Calculated properties

compound  space group  case  functional  remark  result
GaAgPdPt  P4mm  -  HSE06  -  Debye temperature from elastic constants 271.1 K
ordered Sr0.8Ca0.2S  I4/mmm  -  PBEsol  -  cell volume per atom 26 Å³/atom
SnVS2Se2  Pm  biaxially strained by +1.5% in the (100) plane  LDA  -  N(E) within ~0.2 eV of E_F 0.520 states/eV per atom; DOS spin polarization near E_F 17.16 %; largest on-site spin moment 0.510 μ_B; energy difference ΔE with respect to the unstrained lattice 3.606 meV per atom; average in-plane stress (tensile positive) 1.805 GPa
CS2  Pbcn  under 2 GPa pressure  DD-PBE0  -  calculated band gap 4.2 eV
ordered Ge0.875Si0.125  P-4m2  +2% uniaxial strain parallel to [100]  revTPSS  doubtful: the gap is so narrow that the bands may be crossed or inverted  calculated smallest direct gap 0.307 eV
β-Li3TaO4  C2/c  -  r2SCAN  -  conduction-band effective mass 1.61 m0
Ac2OH4  R-3m  -  PBEsol  -  ε_s 23
A15 IrTi3  Pm-3n  -  PBEsol  -  enthalpy of formation -0.6 eV per atom